Simulation summary

Calculations on an O atom (bonded to 2 Ga and 2 Zn; 3.75 Å from the defect) at an O vacancy holding one H (charge -1; as H on metal; the missing O was bonded to 1 In, 1 Ga and 1 Zn; nearest metals In at 1.9 Å, Ga at 2.1 Å, Zn at 2.1 Å, Ga at 2.8 Å and Ga at 3.2 Å) in InGaZnO4 (amorphous) with r2SCAN meta-GGA (remark: not checked against measurements; a learned potential made the glass; it may ionize in a larger cell; metals trap two of the electrons, and in HSE06 such forms are almost never as stable as charge +1; without the cell's charged background, about 0.2 eV higher per unit of positive charge; with the core hole its sign may differ) yield an initial-state O 1s binding-energy shift (relative to its element's mean in the defect-free film) of -0.30 eV and an initial-state O 1s binding-energy shift (relative to the same atom without the defect) of -0.15 eV.
With r2SCAN meta-GGA, we obtain for an O atom (bonded to 3 In and 1 Zn; 2.90 Å from the defect) at an O vacancy holding one H (charge -1; as H on metal; the missing O was bonded to 2 In and 2 Zn; nearest metals Ga at 1.6 Å, In at 1.6 Å, Zn at 2.1 Å, Ga at 3.2 Å and Zn at 3.4 Å) in amorphous mixed oxide of indium, gallium and zinc in the atomic proportions 3:1:1 (remark: not checked against measurements; a learned potential made the glass; it may ionize in a larger cell; metals trap two of the electrons, and in HSE06 such forms are almost never as stable as charge +1; without the cell's charged background, about 0.2 eV higher per unit of positive charge; with the core hole its sign may differ) an initial-state O 1s binding-energy shift (relative to its element's mean in the defect-free film) of -0.39 eV and an initial-state O 1s binding-energy shift (relative to the same atom without the defect) of -0.20 eV.